Calculated properties

Calculations on substitutional C on Si sites at the Σ11 (113)[1$\bar{1}$0] symmetric tilt grain boundary of fluorite-type CoSi$_{2}$ (one solute atom per 0.94 nm²) with RPBE (remark: not checked against measurements) yield a segregation energy at the most stable site, relative to a substitutional site in bulk CoSi$_{2}$ (negative = favorable segregation) of -1.18 eV.
With GGA-PBEsol, we obtain for P substituting for Co at the coincidence interface of Si-terminated CoSi2(111) with β-Si3N4(0001) (one solute atom per 0.49 nm², matched at 4:1 surface cells, rotated by 0°, Si3N4 strained by -1.2% and -1.2%) (remark: not checked against measurements; an idealized interface, with no sites tried inside the Si3N4) a segregation energy at the most stable site, relative to a substitutional site in bulk CoSi$_{2}$ (negative = favorable segregation) of -0.71 eV.